DD-PBE0 on HSE06 geometries gives Cl at the C position next to P at the C position in 4H-SiC (4H polytype, charge -1, spin 1/2, on the hexagonal site of C and the quasi-cubic site of C, about C1 symmetry) (remark: probably depends on the cell's size) a total spin-up minus spin-down population of the C atoms of 0.28 electrons, a total spin-up minus spin-down population of the Cl atoms of 0.02 electrons, a total spin-up minus spin-down population of the P atoms of 0.00 electrons and a total spin-up minus spin-down population of the Si atoms of 0.69 electrons.